Calculated properties

DFT-LDA run on Fe3PtNi2 in Cmmm, (100) surface, 7.2 Å film (remark: doubtful: it includes the strain energy of another functional's geometry) finished: surface energy = 3.11 J/m²
GGA-PBEsol run on tetragonal Hf-Bi compound Hf5Bi4(001) slab in No. 87, 5.7 Å film finished: surface energy = 1.28 J/m²
PET-MAD-S 1.6 (machine-learned potential) run on hexagonal lanthanum copper silicide La2Cu3Si(10-10) slab in No. 194, 9.5 Å film finished: surface energy = 1.03 J/m²
HSE run on cubic W-Cr compound WCr(110) slab in No. 221, 4.2 Å film (remark: doubtful: it includes the strain energy of another functional's geometry) finished: surface energy = 3.75 J/m²
HSE run on hexagonal Mn2AsSb(11-20) slab in No. 187, 5.6 Å film (remark: doubtful: it includes the strain energy of another functional's geometry) finished: surface energy = 0.92 J/m²
HISS run on Nb6Mo5Mn in Immm, (001) surface, 20.2 Å film (remark: doubtful: it includes the strain energy of another functional's geometry) finished: surface energy = 3.01 J/m²
MACE-MPA-0 (machine-learned potential) run on orthorhombic Fe-Ni compound Fe3Ni2(100) slab in No. 53, 4.0 Å film finished: surface energy = 1.89 J/m²
GGA-PBEsol run on tetragonal Mg-Hf-Zn compound MgHf4Zn(110) slab in No. 123, 8.9 Å film finished: surface energy = 1.85 J/m²
r²SCAN run on tetragonal La2SbO2(101) slab in No. 139, 7.7 Å film (remark: doubtful: the cells may differ in a second way, such as a distortion that only some of them made, so their differences needn't come from the stated change) finished: surface energy = 0.76 J/m²
DFT-LDA run on cubic Ca-Zn compound CaZn(110) slab in No. 221, 10.2 Å film (remark: doubtful: it includes the strain energy of another functional's geometry) finished: surface energy = 0.78 J/m²
PET-OMAD-S (machine-learned potential) run on monoclinic barium zinc germanide Ba3Zn4Ge2(010) slab in No. 12, 4.4 Å film finished: surface energy = 0.67 J/m²
HSE run on tetragonal lithium strontium ruthenium oxide LiSr2RuO6(100) slab in No. 87, 10.9 Å film (remark: doubtful: it includes the strain energy of another functional's geometry) finished: surface energy = 0.37 J/m²
GGA-PBEsol run on orthorhombic lithium magnesium indium oxide LiMgInO3(010) slab in No. 44, 10.7 Å film finished: surface energy = 0.92 J/m²
r²SCAN+rVV10 run on rhombohedral Co-Ni-Al compound CoNi2Al2(10-11) slab in No. 166, 9.1 Å film (remark: doubtful: it includes the strain energy of another functional's geometry) finished: surface energy = 2.05 J/m²
PBEsol+D3(BJ) run on trigonal RbGeSbBr6(11-20) slab in No. 149, 10.8 Å film (remark: doubtful: it includes the strain energy of another functional's geometry) finished: surface energy = 0.29 J/m²
PBEsol+SOC run on U3Si in I4/mcm, (101) surface, 4.8 Å film (remark: doubtful: it includes the strain energy of another functional's geometry) finished: surface energy = 1.95 J/m²
EAM (force field) run on orthorhombic Pt-Au compound PtAu3(110) slab in No. 47, 11.6 Å film finished: surface energy = 0.59 J/m²
MACE-MPA-0 (machine-learned potential) run on monoclinic lutetium vanadium oxide LuVO4(001) slab in No. 13, 10.1 Å film finished: surface energy = 0.58 J/m²
DFT-LDA run on tetragonal Y-Sc-Cu compound Y4ScCu5(101) slab in No. 123, 13.3 Å film (remark: doubtful: it includes the strain energy of another functional's geometry) finished: surface energy = 1.62 J/m²
GGA-PBEsol run on tetragonal titanium tantalum antimonide TiTaSb(100) slab in No. 139, 6.0 Å film finished: surface energy = 1.87 J/m²
GGA-PBEsol run on monoclinic Cd3ZnS3Se(010) slab in No. 8, 6.1 Å film finished: surface energy = 0.38 J/m²
vdW-DF2 run on tetragonal titanium vanadium germanide Ti2VGe2(101) slab in No. 127, 10.8 Å film (remark: doubtful: it includes the strain energy of another functional's geometry) finished: surface energy = 1.52 J/m²
r²SCAN run on PdAuSn6Sb2 in C2, (100) surface, 5.8 Å film (remark: doubtful: the cells may differ in a second way, such as a distortion that only some of them made, so their differences needn't come from the stated change) finished: surface energy = 0.36 J/m²
HSE run on hexagonal titanium chromium aluminum carbide TiCrAlC(11-20) slab in No. 187, 4.4 Å film (remark: doubtful: it includes the strain energy of another functional's geometry) finished: surface energy = 2.42 J/m²